Formula	Symmetry	System	Method	Remark	Result
clean Rh(111)	-	ordered monolayer of the alkyne C8H6 (R-C≡CH → RCC* + ½ H2, R = phenyl), coverage 3.22 molecules nm⁻², 1 per surface cell	BEEF-vdW on rev-vdW-DF2 geometries	this kind of calculation missed its lab check; such changes were mostly too negative	overlayer-induced change in work function ΔW -1.21 eV
product complex (PC) for the ligand exchange AlH(CH₃)₂(g) + SnCl₄(g) → AlH(CH₃)Cl(g) + Sn(CH₃)Cl₃(g)	-	singlet state	PBE0-D3(BJ)//ωB97X-D3(BJ)	not checked against measurements	enthalpy minus the summed enthalpies of the isolated reactants, all at 298 K -156.0 kJ/mol
wurtzite GaN	P63mc	As on N's site next to B on Ga's site, net spin 0 μB at charge +2 and 1 μB at charge +1	r²SCAN	one charge would lose its carrier to a band; such energies were too low in their lab check	photon energy of vertical emission on electron capture at charge +2, if radiative 0.71 eV; vertical optical ionization energy, hole to the valence band, initial charge state +2 1.65 eV
initially bare cubic TaN(100), then modified (N replaced by 3 Cl: 1.3 per nm²)	-	recoil ejection of Cl from the surface, outward normal impulse on an outermost chlorine atom bound to 1 surface tantalum atom, 0.77 nm² simulation cell at 0 K	r²SCAN molecular dynamics	not checked against measurements; r2SCAN probably overstates the slab's magnetism	estimated asymptotic outward kinetic energy of Cl for an initial recoil energy of 6.761 eV 2.18 eV
bare Ir(111)	-	ordered monolayer of the carboxylic acid C3H6O2 (R-COOH → RCOO* + ½ H2, R = ethyl), 3.93 molecules per nm², 1 per cell	rev-vdW-DF2	this kind of calculation missed its lab check; such changes were mostly too negative	overlayer-induced change in work function ΔW -2.03 eV
Pca2_1 HfO₂ (111) slab in vacuum (6 cation layers)	-	polar axis c, with 1 × (OH⁻ added on the positive face and H⁺ added on the negative face), doped with 1 La for Hf and 1 interstitial H per 45 Å² cell, dopants in the middle layers	r²SCAN+rVV10	not checked against measurements; sensitive to the arrangement of H; its sign can depend on which middle layer the dopants took	dopant-induced shift in the vacuum-level step ΔE_vac (P+ surface minus P− surface) -0.20 eV
amorphous SiO₂ surface bearing 4.1 OH per square nanometre	-	etch step (*O)3SiF + HF(g) + HF(g) → (*O)2SiF2 + *OH + HF(g) (HF breaking the Si-O back bond, with a second HF as the proton's relay), one Si at the site coordinated before the step to F at 1.59 Å and O at 1.60, 1.62 and 1.63 Å, 1.45 nm² simulation cell	ωB97M-V//r²SCAN+rVV10 with a CCSD(T) cluster correction	r2SCAN+rVV10 missed its lab check on barriers; a higher saddle may lie on the way; one patch of a glass that a learned potential made; one site of one small amorphous model; the reference surface relaxed to a lower form; the surface is metastable, as it has a lower form	activation energy from the adsorbed state 1.29 eV; relative energy of the transition state, with the separated reactants as zero 0.24 eV; backward barrier from the adsorbed product state 1.68 eV
Si(100)-(2×1):H,NH₂ with one of each on every dimer and all NH₂ along the same edge of the row	-	Si atom (in ClH2Si; bonded to 2 H and Cl, and to N of the surface) of the adsorbed product of the step N-H* + SiH2Cl2 → N-SiH2Cl* + HCl, adsorption density 0.85 nm⁻²	r²SCAN+rVV10	the product may have lower forms	Si-H bond distance 1.48 Å; Si-Cl bond distance 2.08 Å; Si–N bond length to the surface 1.69 Å; vertical distance above the highest heavy atom of the adsorbate-free surface 0.9 Å
protonolysis channel of the gas-phase Ga(C₂H₅)₃ + CH₃C(O)OH reaction leading to Ga(CH₃C(O)O)(C₂H₅)₂ + C₂H₆	-	-	ωB97X-D3(BJ)	-	activation entropy ΔS‡ at 298 K and 1 bar for the singlet pathway from isolated reactants -190.3 J/(mol K); ΔZPE‡ (singlet, relative to separated reactants) -3.0 kJ/mol
clean AlN(10-10)	-	ordered monolayer of the carboxylic acid C19H38O2 (R-COOH → RCOO* + H*, R = octadecyl, H* on a surface anion), coverage 2.59 molecules nm⁻², 2 per surface cell	rev-vdW-DF2	not checked against measurements	average reaction energy per adsorbate (uncoated surface and gas as reference, negative = favourable) -5.86 eV; areal reaction energy ΔE/A (uncoated surface and gas as reference, ΔE < 0 favorable) -15.2 eV/nm²
aqueous conversion of [Ba(C3H2O4)(OH)(H2O)5]⁻ (distorted capped trigonal prismatic, singlet, ligand bound by 1 carboxyl O) to [Ba(C3H2O4)(OH)(H2O)4]⁻ (capped octahedral, singlet, ligand bound by 2 carboxyl O)	-	balanced by liquid water; ligand, in any protonation state: malonate	ωB97M-V/SMD//B3LYP-D4 with no outer waters	not checked against measurements	standard free energy change ΔG° at 25 °C -2.1 kJ/mol
HfN	Fm-3m, cubic	-	PBEsol on rescaled r²SCAN geometries	not checked against measurements	area-normalized bulk ballistic conductance G_bal/A along [100] at 300 K 1.08 ×10¹⁵ S/m²
w-ZnO:Co with Co at 8.33% of cation sites	-	stress-free, Zn₄₄Co₄O₄₈ SQS supercell, one configuration	r²SCAN+rVV10	-	mass density 5.734 g/cm^3
bixbyite In₂O₃	-	Si_In–N_O complex, lowest-energy configuration for each charge state	r²SCAN	the supercell may bias an open shell's anisotropy; not checked against measurements	lowest principal value of the force dipole tensor at defect charge q = +3, Fermi level at the top of the valence band (positive when it dilates the crystal) -5.9 eV; second-largest principal value of the elastic dipole tensor P_ij at q = +3 with the Fermi level at the valence band edge (positive sign for expansion) -0.4 eV; elastic dipole tensor, max. principal value (q = +3, E_F at VBM, > 0 for expansion) 7.2 eV
clean Ge(100)-p(2×2) with buckled dimers	-	C atom (bonded to 3 H and N; one of 6 alike) of intact adsorbed ZrCp(NMe2)3, adsorption density 0.78 nm⁻²	PBEsol ΔSCF on r²SCAN+rVV10 geometries	its lab check passed, but had no case like this	C 1s binding energy (referenced to the vacuum level of the adsorbate-free surface, calibrated to one measured line) 290.61 eV
4H-SiC	P63mc	B on C's site next to interstitial F, 4H polytype, charge -1, spin 1/2, on the quasi-cubic site of C, about Cs symmetry	DD-PBE0 on HSE06 geometries	this charge is never the stable one	total spin-up minus spin-down population of the B atoms 0.40 electrons; total spin-up minus spin-down population of the C atoms 0.23 electrons; total spin-up minus spin-down population of the F atoms 0.10 electrons; total spin-up minus spin-down population of the Si atoms 0.26 electrons
an intermediate of the gas-phase ligand exchange Cu(iPr-amd) + Al(N(CH3)2)3 → Cu(N(CH3)2) + Al(N(CH3)2)2(iPr-amd)	-	singlet, with both the old and the new bonds; iPr-amd: N,N'-diisopropylacetamidinate	ωB97X-D3(BJ)	-	relative entropy at 298 K and 1 bar (vs. separated reactants) -225.7 J/(mol K); internuclear distance R(Cu–N) of the additional bond between the two reactant fragments 2.13 Å; Cu-N Mayer bond order (extra bond between the reactants) 0.37; Hirshfeld charge of the first reactant fragment 0.23 e
SiI on Co/Si-terminated CoSi₂(110)	-	-	rev-vdW-DF2	-	closest Si(ads)–Co(surf) contact 2.54 Å; shortest bond between an Si atom of the adsorbate and an Si atom of the surface 2.60 Å; internal Si-I bond length of the adsorbate 2.48 Å
SiY	Cmcm, orthorhombic	random substitution of yttrium by silicon, concentration 12% on the yttrium sublattice, 6.2 per 100 sites overall	GGA-PBEsol	many defects may have changed form on relaxing	RMS atomic displacement from lattice sites 0.32 Å; maximum principal strain of any cell against the equal-volume ideal crystal, uncertainty up to 2 percentage points 1.3 %
amorphous oxide with a metal composition of In:Ga:Zn = 3:1:2	-	O atom (bonded to 1 In and 2 Ga; 3.65 Å from the defect) at an O vacancy (charge 0; the missing O was bonded to 1 In and 2 Zn; nearest metals Zn at 1.7 Å, Zn at 1.8 Å, In at 1.8 Å, In at 3.2 Å and Ga at 3.5 Å)	r²SCAN	such values missed their lab check; a learned potential made the glass	electric quadrupole coupling constant C_Q of the O-17 nucleus 4.59 MHz; asymmetry parameter of the nuclear quadrupole interaction 0.56
amorphous In-Zn oxide (In:Zn = 1:3)	-	Zn atom (bonded to 4 O; 3.88 Å from the defect) at an O vacancy holding one H (charge -1; as H on metal; the missing O was bonded to 1 In and 3 Zn; nearest metals Zn at 1.5 Å, Zn at 1.9 Å, In at 2.2 Å, Zn at 2.7 Å and Zn at 2.9 Å)	r²SCAN	such values missed their lab check; a learned potential made the glass; it may ionize in a larger cell; metals trap two of the electrons, and in HSE06 such forms are almost never as stable as charge +1	⁶⁷Zn quadrupole coupling constant (C_Q) 18.3 MHz; asymmetry parameter of the nuclear quadrupole interaction 0.28
CHf	Fm-3m, cubic	Si diffusion by exchange with a vacancy, substituting for Hf, as a complex with a vacant Hf site	r²SCAN	-	Bader atomic charge of silicon in the transition-state configuration 2.80 e; transition-state silicon magnetic moment 0 μB; relaxation volume ΔV_rel at the transition state -0.4 Å3; nearest silicon-carbon distance at the transition state 1.85 Å
AlP (space group F-43m) doped with 3.8×10²⁰ cm⁻³ Si occupying 1.56% of the Al sublattice	-	periodic dopants in the neutral charge state, lattice vectors of the r2SCAN-relaxed undoped host, spin-orbit effects omitted	LAK on r²SCAN geometries	not checked against measurements	E_F − E_CBM of the pure host at equal electron concentration with a homogeneous compensating background charge 0.214 eV
RuTi	Pm-3m, cubic	Ta diffusion by exchange with a vacancy, Ti-substitutional, in a pair with V_Ti, rich limits at Δμ_i = 0 or zero vacancy formation energy, whichever is reached first, without other compounds	RPBE on r²SCAN geometries	the same calculation in r2SCAN missed its lab check; diffusion in real samples may be far faster	Ru-rich activation energy for diffusion via equilibrium vacancies 4.93 eV; Ti-rich activation energy for diffusion via equilibrium vacancies 6.41 eV
Si-Cl bond scission by HF in the halogen-etched Si model cluster Si(SiH₃)₃-Cl in water	-	associative pathway, 4 additional explicit waters, etchant concentration 1 mol/L	B3LYP-D4/C-PCM	this method missed its lab check	Gibbs free energy increase at 25 °C between the two points that define the ωB97M-V barrier 55.8 kJ/mol
OH⁻-induced rupture of the Si–Si bond in the model SiGe cluster Si(OH)₃-Si(SiH₃)₂GeH₃ in water	-	associative pathway, 3 additional explicit waters, etchant concentration 1 mol/L	ωB97M-V/SMD//B3LYP-D4	this method missed its lab check	electronic energy of the post-reaction complex with respect to the separated reactants -176.0 kJ/mol
bare Mo(110)	-	surface Mo atom (bonded to 10 Mo, and to 2 C and Hf of the adsorbate; 0.3 Å above the adsorbate-free surface's top heavy atom) beside intact adsorbed HfCp(NMe2)3, coverage 0.89 per nm²	PBEsol ΔSCF on r²SCAN+rVV10 geometries	its lab check passed, but had no case like this; partly dissociated, with a bond stretched by over 18%	E_B(Mo 3d5/2) (E_F = 0, calibrated to one experimental line) 228.01 eV; Mo 3d5/2 binding energy shift relative to the substrate peak 0.11 eV
amorphous indium gallium oxide with an atomic In:Ga ratio of 3:1	-	O atom (neighbours Ga at 1.97 Å (which has 6 O), In at 2.10 Å (5 O), In at 2.19 Å (6 O), In at 2.29 Å (6 O)), melt-quench model no. 7, without defects, 1 eV smearing, energy calibration from the experimental ZnO peak position	r²SCAN with a full core hole	not checked against measurements; a learned potential made the glass	O K-edge absorption cross section at the 1st of 2 peaks 1.13 Mb; σ_peak (O K-edge, 2nd of 2 peaks) 1.02 Mb
clean Cu(100)	-	C atom (in C5O5W; bonded to O and W, and to Cu of the surface; one of 4 alike) of reacted W(CO)6 (split into C5O5W (on Cu) and CO (on Cu)), adsorption density 0.99 nm⁻²	r²SCAN on r²SCAN+rVV10 geometries	other products may be lower	net Bader charge of the carbon atom in the ground state 0.76 e; net Bader charge of the core-ionized carbon atom, core-hole charge included 0.10 e; adsorbate's uptake of Bader electrons in response to core ionisation (overstates the charge transfer) 0.92
S out-diffusion at the Ru(0001) surface	-	1.7 S atoms/nm², from the most stable site 2.15–4.3 Å below the surface to the most stable surface site	r²SCAN+rVV10 on rescaled rev-vdW-DF2 geometries	not checked against measurements; metastable, as a structure with a displaced host atom lies lower; the saddle leads to a state with a displaced host atom; not the effective barrier, as the route passes a lower minimum that would trap the atom	energy of the saddle point relative to the starting site, without zero-point energy 0.11 eV
Zn₂SnO₄ (P₄₁₂₂), with 12.5% of Sn replaced by Ti (1.5 × 10^21 cm^-3)	-	periodic dopants in the neutral charge state, lattice vectors of the r2SCAN-relaxed undoped host, spin-orbit effects omitted	HSE06 on r²SCAN geometries	not checked against measurements	no. of free carriers per dopant (host conduction or valence band) 0.00; calculated undoped host band gap 3.226 eV
bare (010) face of beta-Ga₂O₃	-	surface O atom (bonded to H and 2 Ga; 0.1 Å below the adsorbate-free surface's top heavy atom) beside the adsorbed product of the step H2 → H* + H* (H2 dissociates at a bond to H), adsorption density 0.73 nm⁻²	r²SCAN on r²SCAN+rVV10 geometries	the surface is metastable, as it has a lower form; the product may have lower forms	net Bader charge of the oxygen atom in the ground state -1.33 e; net Bader charge of the core-ionized oxygen atom, core-hole charge included -0.82 e